Computed values

formula & symmetry & system & functional & remark & lattice parameter a [Å] & c-axis lattice parameter [Å] \\
\hline
Sc$_3$Rh$_2$Pt & P4/mmm & Ti dopant on a Sc site (Ti$_\text{Sc}$) (next to 4 Pt and 4 Rh), 8.33% Ti & r2SCAN meta-GGA & doubtful: the k-mesh, or the interpolation on it, may be too coarse & 3.183 & 9.945 \\